Computed values

Compound, System, Functional, d_min(Ta-Ta) [Å], Shortest Ta–Cu interatomic distance [Å], QTAIM (Bader) atomic charge of the Ta solute [e], Normal expansion relative to the clean grain boundary [Å]
Ta at the Σ19 (331) symmetric tilt grain boundary about [11̄0] in fcc Cu, "replacing Cu, 3.59 solute atoms per nm²", r2SCAN meta-GGA, 2.53, 2.74, 0.84, 0.12